Calculated properties

Compound  Space group  Case  Method  Remark  Result
MgZn5S4Se2  P3m1  -1% biaxial strain in the (0001) plane  r2SCAN  -  static dielectric constant κ 8.3
Ga2Al4N3As3  No. 8  +0.8% uniaxial strain along [100]  PET-MAD-S 1.6 (machine-learned potential)  -  E(ε) − E(0) 0.199 meV per atom; uniaxial normal stress (compression negative) 0.439 GPa
SrAsPN4  Cc  -  HSE06  -  calculated minimum vertical band gap 4.629 eV
BaCrNiAs2  No. 119  -  r2SCAN  doubtful  V/N 21.1 Å³ per atom
ZrTi3Au4Al4  C2/m  -  PET-OMat-S (machine-learned potential)  -  V/N 17.0 Å³ per atom
ZrCl4 (zirconium tetrachloride)  No. 121  -  LMBJ  -  calculated electronic band gap 5.15 eV
CsIrO2  No. 164  -  SevenNet-l3i5 (machine-learned potential)  -  compression modulus 150 GPa
HfCrSi2C4  No. 156  -  PBEsol  -  near-Fermi-level density of states (DOS, window half-width ≈ 0.2 eV) 0.275 states/eV per atom; spin polarization near the Fermi level 25.00 %; maximum site-projected spin moment 1.459 μB
CsBrI2  R-3m  -  PBEsol  -  elastic tensor component C33 31.41 GPa; elastic tensor component C44 1.97 GPa; Hill-averaged Poisson ratio 0.304; longitudinal sound velocity vl (polycrystalline) 1.757 km s⁻¹; polycrystalline transverse sound velocity 0.932 km s⁻¹; Debye temperature from elastic constants 88.46 K
Ba2CaO3  No. 71  -  mBJ  -  calculated minimum vertical band gap 3.549 eV
L12 NbRh3  -  +3% biaxial strain in the (110) plane  PET-OMat-S (machine-learned potential)  without LO-TO splitting  highest optical phonon frequency at Γ 217 1/cm
LaZrSi3  No. 194  -  r2SCAN  -  near-Fermi-level density of states (DOS, window half-width ≈ 0.2 eV) 0.229 states/eV per atom